formula & space group & case & functional & remark & result \\
\hline
substrate-free HfO$_{2}$ film 6 cation layers thick, cut parallel to the (100) plane of the monoclinic P21/c crystal & - & 2 O replaced by 2 F apiece on each surface per 27 Å² cell & one-shot HSE06 on r²SCAN+rVV10 orbitals and geometries & not checked against measurements & surface energy (mean of both faces, relative to the crystal and free HF and H2O at 0 K) -0.81 J/m²; energy relative to the bulk monoclinic (P21/c) phase and free HF and H2O at 0 K -228.3 meV per cation; energy change from the bare film (per O replaced by 2 F, taking up HF and giving off H2O, negative if favorable) -2.235 eV; change in ionisation energy from the bare film (from the bulk band edge, mean of both faces) -0.38 eV \\
rhodium thermal ALD on the Rh(111) surface by alternating Rh(CH$_{2}$CHCH$_{2}$)(CO)$_{2}$ and HCOOH pulses & - & doses: 10 Pa for 2 s then 100 Pa for 10 s, with 5 s purges & a mean-field microkinetic model on optB88-vdW//rev-vdW-DF2 (worse than guessing on published processes) & this model missed its lab check; the model has no sink for the precursor's carbon, so any that stays limits growth; unlimited, CVD-like growth from an endless supply of gas, with solid C favoured & net Rh growth per cycle (200 °C) 0.50 atoms/nm²; net Rh growth per cycle (300 °C) 70 atoms/nm²; net Rh growth per cycle (400 °C) 3100 atoms/nm² \\
initially bare surface of amorphous InGaZnO$_{4}$ with sulfur replacing 12.0 oxygen atoms per square nanometer & - & surface area of 1.16 nm² per cell & r²SCAN+rVV10 & a rebuilt layer, which a real surface needn't reach; one patch of a glass that a learned potential made; the slab may be too thin & mean Bader charge before the modification (surface Ga bonded to 1 S of the added atoms) 1.94 e; mean Bader charge after the modification (surface Ga bonded to 1 S of the added atoms) 1.82 e; mean length of the intact back bonds to O before the modification (surface Ga bonded to 1 S of the added atoms) 1.900 Å; mean length of the intact back bonds to O after the modification (surface Ga bonded to 1 S of the added atoms) 1.890 Å \\
(Al + Ta)-doped rutile TiO$_{2}$ (8-f.u. cell, Ti sites substituted with 1 Al and 1 Ta) & - & lowest-energy config. found, stress = 0, SG Cm & r²SCAN+rVV10 & not checked against measurements & largest displacement of O from its ideal site 0.06 Å \\
a-InGaZnO (In:Ga:Zn = 10:1:1) with one O atom replaced by N & - & charge -1, as a nitride ion, with N bonded to Ga at 1.88 Å, Ga at 1.89 Å, Zn at 1.91 Å, Ga at 2.06 Å & r²SCAN & a learned potential made the glass & highest harmonic wavenumber of the defect's atoms, with the host held 745 cm-1; Bader charge of that N -1.60 e \\
B2 CaCd & - & geometry optimized at the r²SCAN level & r²SCAN + Boltzmann transport with a constant mean free path & not checked against measurements & transverse orbital magnetoresistance Δρ/ρ (averaged over three axes, with field times mean free path at 100 T nm) 1.7 %; transverse orbital magnetoresistance Δρ/ρ (averaged over three axes, with field times mean free path at 1000 T nm) 30 %; longitudinal orbital magnetoresistance Δρ/ρ (averaged over three axes, with field times mean free path at 100 T nm) 0.33 %; longitudinal orbital magnetoresistance Δρ/ρ (averaged over three axes, with field times mean free path at 1000 T nm) 5.0 % \\
pristine ruthenium (0001) substrate & - & C atom (in C8H10O2Ru; bonded to 3 C and Ru; one of 2 alike) of the adsorbed product of the step Ru(dmbd)(CO)3 → Ru(dmbd)(CO)2* + CO* (dmbd = 2,3-dimethylbutadiene), coverage 0.99 × 10¹⁴ cm⁻² & r²SCAN ΔSCF on r²SCAN+rVV10 geometries & not checked against measurements; the product may have lower forms; a charge-transfer final state, so the main line may lie higher & core-level C 1s binding-energy shift (relative to C bonded to 3 C and Ru in gaseous Ru(dmbd)(CO)3, after adding the adsorbate-free surface's work function) -1.38 eV; final-state (screening) part of the C 1s shift (relative to C bonded to 3 C and Ru in gaseous Ru(dmbd)(CO)3, after adding the adsorbate-free surface's work function) -1.92 eV \\
Ta(110) + 0.8 Cl nm⁻² (terrace) & - & etch step *TaCl3 + *Cl → TaCl4(g) (the Ta is an adatom, and takes Cl from the terrace), surface area of 1.23 nm² per cell & RPBE//r²SCAN+rVV10 & not checked against measurements; its electronic state is in doubt; the open-shell product is less sure & desorption energy of the gaseous product 2.51 eV \\
β-Si3N4(0001) with 6.0 NH2 and 6.0 NH per nm² & - & band of the N-H stretch of NH bonded to two Si (the higher in wavenumber of 2 such; one mode per cell) at the reacting site after the step N-H* + Hf(OMe)4 → N-Hf(OMe)3* + MeOH, 1.5 nm² cell & rev-vdW-DF2 & not checked against measurements; the product may have lower forms & infrared intensity (per cell, field normal to the surface) 2.4 km/mol \\
NbIr & Pmma & r2SCAN structure, axes b < c < a & HSE06 + Boltzmann transport with a constant mean free path & the same calculation in r2SCAN missed its lab check & ordinary weak-field Hall coefficient at 295 K (negative if electron-like) (field along a) -0.015 ×10⁻¹⁰ m³/C; ordinary weak-field Hall coefficient at 295 K (negative if electron-like) (field along b) 1.29 ×10⁻¹⁰ m³/C; ordinary weak-field Hall coefficient at 295 K (negative if electron-like) (field along c) 1.03 ×10⁻¹⁰ m³/C; ordinary weak-field Hall coefficient at 295 K (negative if electron-like) (averaged over directions) 0.771 ×10⁻¹⁰ m³/C \\
gaseous GaH3(PH3) & - & name: trihydrido(phosphine)gallium & CCSD(T)//ωB97X-D3(BJ) & not checked against measurements & vertical ionization energy 10.28 eV; adiabatic ionization energy (the cation is in loosely held pieces) 8.22 eV; adiabatic electron affinity (the anion is rearranged) 0.05 eV; anion vertical detachment energy (the anion is rearranged) 2.24 eV \\
gaseous W(OMe) & - & name: methoxotungsten & ωB97M-V without VV10//ωB97X-D3(BJ) & not checked against measurements; a ground state's spin is unsure & mean static electronic polarizability 13.1 Å³ \\
fcc Ir(100) under a thin melt-quenched Ta layer & - & layer of 26 atoms per nm², mean of 2 samples, 118 Å² surface cell & PBEsol + Boltzmann transport & the same calculation in r2SCAN missed its lab check; a learned potential made the layer; so thin a layer can crystallize, which makes the result depend on the cell; the samples are probably one ordered structure & diffuseness 1 - p of electron scattering (share of drift momentum lost, 0 if specular) 0.584; added resistivity times thickness per surface of a thick film 4.29 μΩ cm nm \\
P63mc phase of ZnO incorporating 2.6×10²¹ Se atoms per cm³ in place of 6.25% of its O atoms & - & periodic dopants in charge state q = 0, undoped lattice parameters from r2SCAN, w/o SOC & TASK on r²SCAN geometries & not checked against measurements & band velocity relative to the undoped band's (corrected for the array's band folding, conduction band, at the level that one electron per dopant would reach) 1.02; spectral weight kept by the unfolded band (conduction band, at the level that one electron per dopant would reach) 88 %; share of the band on Se (conduction band, at the level that one electron per dopant would reach) 2.8 %; share of the band on the replaced atom before doping (conduction band, at the level that one electron per dopant would reach) 3.6 % \\
the aqueous cleavage of the Ga-N bond of GaCl2(H2O)-NH2 (a cluster model of GaN) by HCl & - & 3 further explicit waters, etchant at 1 mol/L, its parts already together, a path on which the metal first binds the new group & r²SCAN-D4/SMD//B3LYP-D4 & this method missed its lab check; includes the metal's uptake of water; the metal may hold too few waters & Gibbs energy of the reactant complex relative to the separated reactants (25 °C) -5.6 kJ/mol; Gibbs energy of the first transition state relative to the separated reactants (Ga-Cl forms, 25 °C) 20.4 kJ/mol; Gibbs energy of the intermediate relative to the separated reactants (with the bond whole and a new group other than water on the metal, 25 °C) -5.9 kJ/mol; Gibbs energy of the second transition state relative to the separated reactants (Ga-N breaks and H transfer, 25 °C) 37.8 kJ/mol; Gibbs energy of the product complex relative to the separated reactants (25 °C) -25.9 kJ/mol \\
3C-SiC & F-43m & La on Si's site, neutral, 1 unpaired electron, 1e20 defects/cm³, 300 K, relaxation-time approximation & HSE06 (partly with r²SCAN force constants) + T-matrix and Boltzmann transport & the same calculation in r2SCAN missed its lab check; leaves out scattering by the defect's spin or reorientation; may not be converged in the phonon mesh; from a small supercell, whose images affect the defect strongly & phonon frequency (below which 50% of the heat is carried) 6.5 THz; phonon mean free path (below which 50% of the heat is carried) 86 nm \\